Computed values

compound  space group  theory  enthalpy of formation [eV per atom]
AuBa<sub>2</sub>  Fm-3m, #225  r²SCAN+rVV10  -0.5